First-principles data

| compound | space group | functional | remark | ΔE_mix vs. P2/m HfTaTe4 and P2/m HfNbTe4 [meV/atom] |
|---|---|---|---|---|
| Hf2TaNbTe8 | C2/m | DFT-LDA | doubtful: it includes the strain energy of another functional's geometry | -0.118 |